Calculated properties

Crystal	Functional	Remark	Result
elementary step Al(CH3)Cl2* + * → AlCl2* + CH3* on Ru(0001)	harmonic transition-state theory on r²SCAN+rVV10//rev-vdW-DF2	the same calculation in rev-vdW-DF2 missed its lab check on barriers; no saddle, as the path falls straight to the products	log10 of the reverse reaction rate per site in s⁻¹ at unit coverages and 300 °C 10.4; log10 of the probability of reaction per surface impingement from the gas at 300 °C 0.0
TiBr4* + AlI3* -> AlBrI3* + TiBr3* on γ-TiAl(110) with Al termination	harmonic transition-state theory on rev-vdW-DF2	this method missed its lab check on barriers; no saddle, as the path falls straight to the products; a reactant or product has no intact minimum	log10 of the reverse reaction rate per site in s⁻¹ at unit coverages and 300 °C 3.5